First-principles data

With r2SCAN+rVV10, we obtain for the band of the antisymmetric C-H stretch of CH3 bonded to Si (6 modes per cell) at the reacting site before the step O-SiMe3* + Sn(NMe2)4 → O-Sn(NMe2)3* + SiMe3(NMe2) (earlier: SiMe3(NMe2) binds at O-H and loses NMe2 as HNMe2) on hydroxylated (101) face of α-cristobalite SiO2 with 4.9 OH nm⁻² present as single silanols (lateral cell size 1.6 nm²) (remark: such values missed their lab check in r2SCAN+rVV10) an intensity-weighted mean harmonic frequency of 3094 cm⁻¹, an anharmonic frequency (Morse estimate) of 2968 cm⁻¹ and a harmonic frequency with H replaced by D of 2288 cm⁻¹.
Calculations on Ba on Hf's site next to S on O's site in monoclinic HfO2 (P21/c) (charge -1, spin 1/2, on the O site with 3 Hf at a mean 2.08 Å, about C1 symmetry) with r2SCAN on HSE06 geometries (remark: this charge is never the stable one) yield a combined contribution of all barium atoms to the net spin magnetisation of 0.03 electrons, a combined contribution of all hafnium atoms to the net spin magnetisation of 0.00 electrons, a combined contribution of all oxygen atoms to the net spin magnetisation of 0.42 electrons and a combined contribution of all sulfur atoms to the net spin magnetisation of 0.55 electrons.
With PBEsol ΔSCF on r2SCAN+rVV10 geometries, we obtain for a surface Al atom (bonded to 4 O, and to O of the adsorbate; 1.6 Å below the adsorbate-free surface's top heavy atom) beside intact adsorbed MeOH on α-Al2O3 with a hydroxylated (0001) facet carrying terminal OH at 5.1 nm⁻² and bridged OH at 5.1 nm⁻² (adsorbed at an areal density of 0.73/nm²) (remark: a bond of the surface opens) an Al 2p3/2 binding energy shift relative to the substrate peak of 0.74 eV.